Computed values

compound & system & theory & remark & result \\
\hline
reaction Al(CH3CH(CH2)CH3)2(EtCp)* → Al(CH3CH(CH2)CH3)(EtCp)* + CH3CH(CH2)CH3* on Al/Ni-terminated NiAl(110) & - & rev-vdW-DF2 & - & Al-C bond length in the transition state (breaking bond) 3.12 angstrom; transition-state imaginary-mode wavenumber with immobile slab atoms, sign dropped 41 cm-1; net QTAIM charge on the adsorbate in the transition state -0.34 e; ΔZPE‡ (forward) -0.01 eV \\
Al(C2H5)Cl* → AlCl* + C2H5* on Al-terminated θ-CuAl2(001) & - & rev-vdW-DF2 & - & Al-C bond length in the transition state (breaking bond) 2.85 angstrom; transition-state imaginary-mode wavenumber with immobile slab atoms, sign dropped 80 cm-1; ΔZPE‡ (forward) -0.03 eV \\
reaction Al(N(CH3)2)(C2H5)2* → Al(N(CH3)2)(C2H5)* + C2H5* on Al/Sc-terminated Al3Sc(111) & - & rev-vdW-DF2 & - & Al-C bond length in the transition state (breaking bond) 2.77 angstrom; transition-state imaginary-mode wavenumber with immobile slab atoms, sign dropped 103 cm-1; net QTAIM charge on the adsorbate in the transition state -1.10 e; ΔZPE‡ (forward) -0.03 eV \\
Al(C2H5)3I* → Al(C2H5)2I* + C2H5* on Al-terminated Al3Ti(110) & - & rev-vdW-DF2 & the saddle is mainly another motion than the bond's breaking & Al-C bond length in the transition state (breaking bond) 3.19 angstrom; transition-state imaginary-mode wavenumber with immobile slab atoms, sign dropped 38 cm-1; net QTAIM charge on the adsorbate in the transition state -0.85 e; ΔZPE‡ (forward) -0.03 eV \\
dissociation of adsorbed Al(C2H5) into Al* and C2H5* on Al/Co-terminated CoAl(110) & - & rev-vdW-DF2 & - & Al-C bond length in the transition state (breaking bond) 2.45 angstrom; transition-state imaginary-mode wavenumber with immobile slab atoms, sign dropped 159 cm-1; net QTAIM charge on the adsorbate in the transition state 0.47 e; ΔZPE‡ (forward) -0.07 eV \\
the reaction Al(CH3CH(CH2)CH3)3F* → Al(CH3CH(CH2)CH3)2F* + CH3CH(CH2)CH3* on Al/Rh-terminated RhAl(110) & - & rev-vdW-DF2 & - & Al-C bond length in the transition state (breaking bond) 2.65 angstrom; transition-state imaginary-mode wavenumber with immobile slab atoms, sign dropped 66 cm-1; net QTAIM charge on the adsorbate in the transition state -0.65 e; ΔZPE‡ (forward) 0.03 eV \\
reaction AlCpCl2* → AlCl2* + (Cp)* on Al-terminated Al3Ta(110) & - & rev-vdW-DF2 & the saddle has no imaginary mode on a rigid slab & Al-C bond length in the transition state (breaking bond) 2.29 angstrom; net QTAIM charge on the adsorbate in the transition state -1.08 e; ΔZPE‡ (forward) -0.04 eV \\
reaction Al(N(CH3)2)(CH3)* → Al(N(CH3)2)* + CH3* on Mo(110) & - & rev-vdW-DF2 & - & Al-C bond length in the transition state (breaking bond) 2.40 angstrom; transition-state imaginary-mode wavenumber with immobile slab atoms, sign dropped 145 cm-1; net QTAIM charge on the adsorbate in the transition state -0.17 e; ΔZPE‡ (forward) -0.02 eV \\
dissociation step *Al(C2H5)2F → *Al(C2H5)F + *C2H5 on the (110) facet of IrAl terminated by both Al and Ir & - & rev-vdW-DF2 & - & Al-C bond length in the transition state (breaking bond) 2.67 angstrom; transition-state imaginary-mode wavenumber with immobile slab atoms, sign dropped 43 cm-1; net QTAIM charge on the adsorbate in the transition state 0.26 e; ΔZPE‡ (forward) -0.01 eV \\
surface reaction Al(CH3)3Br_ads → Al(CH3)2Br_ads + CH3_ads over W(110) & - & rev-vdW-DF2 & a reactant or product has no intact minimum & Al-C bond length in the transition state (breaking bond) 2.90 angstrom; transition-state imaginary-mode wavenumber with immobile slab atoms, sign dropped 127 cm-1; net QTAIM charge on the adsorbate in the transition state -0.73 e; ΔZPE‡ (forward) -0.02 eV \\
reaction Al(N(CH3)2)(EtCp)* → Al(N(CH3)2)* + (EtCp)* on Al-terminated RuAl(100) & - & rev-vdW-DF2 & - & Al-C bond length in the transition state (breaking bond) 2.51 angstrom; transition-state imaginary-mode wavenumber with immobile slab atoms, sign dropped 47 cm-1; net QTAIM charge on the adsorbate in the transition state -0.93 e; ΔZPE‡ (forward) -0.06 eV \\
reaction Al(acac)(CH3)2* → Al(acac)(CH3)* + CH3* on Rh(211) & acac: acetylacetonate & rev-vdW-DF2 & an earlier saddle may be higher & Al-C bond length in the transition state (breaking bond) 2.98 angstrom; transition-state imaginary-mode wavenumber with immobile slab atoms, sign dropped 252 cm-1; net QTAIM charge on the adsorbate in the transition state 0.18 e; ΔZPE‡ (forward) -0.05 eV \\
Al(CH3)Br(ads) → AlBr(ads) + CH3(ads) on γ-TiAl(110) with Al termination & - & rev-vdW-DF2 & - & Al-C bond length in the transition state (breaking bond) 2.63 angstrom; transition-state imaginary-mode wavenumber with immobile slab atoms, sign dropped 65 cm-1; net QTAIM charge on the adsorbate in the transition state -0.98 e; ΔZPE‡ (forward) -0.01 eV \\